DFT results

[LDA (VWN)] NaLaTi₂O₆ (sodium lanthanum titanate) (P4/mmm, No. 123) (remark: doubtful): mean electron mass = 0.61 electron masses
[r²SCAN] Mg₅SSe₃Te (Imm2, No. 44): mean electron mass = 0.25 electron masses